Within HSE12s, a (100) slab of Sc₃SeS₂ (Immm) (7.4 Å slab) (remark: doubtful: it includes the strain energy of another functional's geometry) is found to have an E_surf of 0.97 J/m².

Within PET-OMat-S (machine-learned potential), a (112̄0) slab of Cu₃Al₄ (R3m) (5.5 Å slab) (remark: doubtful: the cells may differ in a second way, such as a distortion that only some of them made, so their differences needn't come from the stated change) is found to have an E_surf of 1.05 J/m².

Within r2SCAN meta-GGA, the (001) surface of La2PdAs (Cmcm) (8.7 Å film) is found to have an E_surf of 1.12 J/m².

Within MACE-MPA-0 (machine-learned potential), a (110) slab of VCrMnGe (F4̄3m) (4.1 Å slab) is found to have an E_surf of 1.88 J/m².

Within HSE06 hybrid DFT, the (11-20) surface of SrVZnF6 (P312) (10.8 Å film) is found to have an E_surf of 0.60 J/m².

Within DFT (PBEsol), a (101̄0) slab of D019 WIr₃ (P6₃/mmc) (4.8 Å slab) is found to have an E_surf of 3.30 J/m².

The (010) surface of Ag3BrI2 (Imm2) (13.5 Å film) was studied in PET-OMAD-S (machine-learned potential), where its E_surf equals 0.07 J/m².

A (110) slab of YScAuAg (P4mm) (4.9 Å slab) was studied in r2SCAN+SOC, where its E_surf equals 1.11 J/m².